According to harmonic transition-state theory on r2SCAN+rVV10//rev-vdW-DF2, the dissociation of adsorbed Ni(CH2CHCH2)2 into adsorbed Ni(CH2CHCH2)(CH2CHCH) and H on the Al/Ni-terminated NiAl(110) surface (remark: the same calculation in rev-vdW-DF2 missed its lab check on barriers) has a log10 of the forward rate coefficient in s⁻¹ at 200 °C of 8.2, a log10 of the forward rate coefficient in s⁻¹ at 300 °C of 9.1, a log10 of the forward rate coefficient in s⁻¹ at 400 °C of 9.7, a log10 of the reverse rate coefficient in s⁻¹ per surface site at 300 °C, for unit coverages of the reacting species of 2.0 and a log10 of the reactive sticking probability at 300 °C of -0.1.
According to transition-state theory on rev-vdW-DF2//r2SCAN+rVV10 (no better than guessing on published processes), the initial uptake of RuO4 after the inhibitor trimethoxy(propyl)silane (100 Pa; a full layer wherever it stays) on bare Ru(0001) versus amorphous SiO2 with 4.1 OH per nm² (precursor at 10 Pa) (remark: this method missed its lab check on sticking probabilities; first steps on ideal surfaces, not a film's selectivity; one patch of a glass that a learned potential made; the limits are for a further step that takes 1 s or no time; the slab has a lower form; this approach missed its lab check on selectivity; uptake on Ru(0001) may be too high) has a lower bound on log10 of the ratio of uptake rates, Ru(0001) to SiO2, at 150 °C of 12.2, a lower bound on log10 of the ratio of uptake rates, Ru(0001) to SiO2, at 250 °C of 10.7, a lower bound on log10 of the ratio of uptake rates, Ru(0001) to SiO2, at 350 °C of 9.6, an upper limit of the common logarithm of the uptake rate on Ru(0001) divided by that on SiO2, 150 °C of 24.7, an upper limit of the common logarithm of the uptake rate on Ru(0001) divided by that on SiO2, 250 °C of 23.1 and an upper limit of the common logarithm of the uptake rate on Ru(0001) divided by that on SiO2, 350 °C of 21.9.
According to r2SCAN+rVV10//rev-vdW-DF2, the step in which adsorbed C2H5 and adsorbed O react to give adsorbed CH3CH and adsorbed OH on Ru(10-11) (remark: not checked against measurements) has a ΔE_rxn (species adsorbed separately) of 0.05 eV.
At the HSE06 level, silicon in place of carbon close to where SiO2 meets the polar surfaces of the 4H polytype of SiC (3.0 Å into the 4H-SiC from interface 2, the C face, (000-1), of 4H-SiC against SiO2, at a site bonded to 4 Si) (remark: one site in one model; this method missed its lab check) shows an isotropic HFCC (29Si) of the atom with the largest spin population, charge state +1 of -9.1 MHz.
At the rev-vdW-DF2 level, cyclic C(CCH3)CCHCHCH adsorbed on Si-terminated CoSi2(111) shows a Bader charge on the adsorbate (net) of -1.74 e, an adsorption-induced work function shift Δφ for a surface area of 1.12 nm² per adsorbate of -0.59 eV and an ω_max of the adsorbate (harmonic) of 3140 1/cm.
At the B3LYP-D4/C-PCM level, the first intermediate in the aqueous cleavage of the Si-N bond of Si(NHSiH3)2F-NHSiH3 (a cluster model of silicon nitride) by water (helped by H2PO4⁻) (3 further explicit waters, etchant at 1 mol/L, associative path; at this point: adduct) shows a length of the Si–N bond to the leaving group of 1.756 Å, a Si–O distance to the incoming group of 1.910 Å and an entering group–reaction centre–leaving group bond angle of 88 degrees.
According to PBEsol, a (001)-oriented SrTiO3/CaTiO3 perovskite superlattice (1 and 1 cation planes in turn, stress-free, space group Pmc21, pseudocubic axes a ≤ b) (remark: not checked against measurements) has a lattice parameter a of 3.861 Å, a lattice constant b of 3.861 Å, a c lattice parameter of 3.840 Å, a V per formula unit of 57.24 Å3, an average cation–anion–cation bond angle between linked octahedra of 160.2 degrees and a maximum deviation of the cell angles from 90° of 0.3 degrees.
At the transition-state theory on r2SCAN+rVV10 level, the reaction Zr(NMe2)4 → Zr(NMe2)3* + NMe2* (Zr(NMe2)4 = tetrakis(dimethylamido)zirconium) at a full inhibitor layer of acetic acid (bound by AcOH → C2H3O2* + ½ H2; 6.7 per nm²) on bare Cu(111) (1.48 nm² cell, gas at 10 Pa) (remark: not checked against measurements; a surface atom is drawn up, over an unknown barrier; an unconfirmed saddle; the inhibitors move aside, over an unknown barrier; the product can fall back, so it assumes a further step that takes 1 s; with estimated vibrations) shows a lg(r_net / s⁻¹) per site, competing pathways excluded, T = 150 °C of -22.7, a lg(r_net / s⁻¹) per site, competing pathways excluded, T = 250 °C of -21.7 and a lg(r_net / s⁻¹) per site, competing pathways excluded, T = 350 °C of -21.0.
According to B2GP-PLYP-D3(BJ)//ωB97X-D3(BJ), gaseous InH(NMe3) (name: hydrido(trimethylamine)indium) (remark: not checked against measurements; the ion is at best metastable; a dipole-bound anion wouldn't show in this basis) has an adiabatic EA with the anion optimized to a complex of weakly interacting fragments of -0.21 eV.
At the r2SCAN+rVV10 level, a bilayer of MoSSe (S-Mo-Se from the bottom) on MoSSe (Se-Mo-S from the bottom) in AbA BcB stacking (sites lettered from the bottom, anions in capitals, in an applied vertical field D/ε0, positive upward, atoms held fixed) (remark: not checked against measurements) shows an out-of-plane electronic sheet polarizability divided by ε_0 (slope of the potential step as a function of field) of 10.70 Å.
According to r2SCAN+rVV10, tetragonal (P42/nmc) ZrO2 with Lu on 12.5% of the cation sites and Nb on 12.5% of the cation sites (stress-free, one quasi-random Zr24Lu4Nb4O64 cell) (remark: this method missed its lab check) has an average clamped static dielectric constant of 36.5, a lowest principal clamped static permittivity ε^S of 21.8, an intermediate principal component of the static permittivity tensor (clamped) of 41.6 and a highest principal component of the static clamped-strain permittivity of 46.0.
At the LDA level, the polar o-phase of ZrO2 (Pca2₁) ((001) film at +2% biaxial strain, single domain, axis 1 the long one and 3 along the polarization as counted from fluorite) (remark: not checked against measurements) shows a C44 of 84 GPa, a C55 of 81 GPa and a C66 of 111 GPa.
At the r2SCAN level, tungsten disilicide (WSi2) (I4/mmm) (C11b structure, in shear on (011) along [100], other stresses relaxed) (remark: past the first instability in r2SCAN) shows a τ_true at shear strain γ = 17.5% of 28.5 GPa, a τ_true at shear strain γ = 19.2% of 27.6 GPa and a τ_true at shear strain γ = 21% of 25.6 GPa.
At the RPBE//rev-vdW-DF2 level, the surface reaction CHCHCHC(C)CH(a) → CHCHCH(a) + CHCC(a) over Ni-terminated Ni2Si(100) (δ phase, axes b < a < c) shows a forward barrier E_a,fwd, referenced to the adsorbed reactant of 1.57 eV.
At the r2SCAN level, N_O in amorphous In-Ga-Zn-O (In:Ga:Zn = 1:2:1) (at an O site originally bonded to Ga at 1.82 Å, Ga at 1.87 Å, In at 2.08 Å) (remark: a learned potential made the glass; not checked against measurements, and a related check on crystals missed; the RPA puts such levels lower in energy; one site in one model) shows an E_c − ε(-1/+1) of 0.87 eV.
At the scalar-relativistic PBE0 level, a free pair of neutral zirconium and barium atoms (lowest electronic state found, relative to the separate atoms) (remark: not checked against measurements) shows an interaction potential at an internuclear distance of 0.35 Å of 8502.8 eV, an interaction potential at an internuclear distance of 0.4 Å of 5841.3 eV, an interaction potential at an internuclear distance of 0.45 Å of 4199.0 eV, an interaction potential at an internuclear distance of 0.5 Å of 3119.7 eV, an interaction potential at an internuclear distance of 0.6 Å of 1791.6 eV and an interaction potential at an internuclear distance of 0.7 Å of 1044.5 eV.